Calculated properties

crystal & symmetry & case & theory & distance from As to Al (the 4 nearest Al) [Å] & stretching force constant between As and Al (the 4 nearest Al) [eV/Å²] \\
\hline
zinc-blende AlP & F-43m & As on P's site, neutral & DFT-r2SCAN & 2.43 & 6.4 \\